Task: estimate the DFT-r2SCAN result for tetragonal GaMn2Ni (P4/nmm, #129).
Answer: theoretical density 7.64 g/cm³, signed distance to the hull of all other phases (positive above) -6 meV per atom and N(EF) 0.41 per eV per atom

Q: What does DFT-r2SCAN give for BaCoN (Cmcm)?
A: The theoretical density is 5.73 g/cm³, the cohesive energy Ec is 4.39 eV atom⁻¹ and the N(EF) is 0.083 per eV per atom.